Computed values

When Sr4Au7Sn9 (P-4m2, no. 115) is calculated with DFT (r2SCAN), the formation energy is -0.54 eV/atom.
When TaFeB (P-62m, no. 189) is calculated with DFT-PBE, the formation energy is -0.63 eV/atom.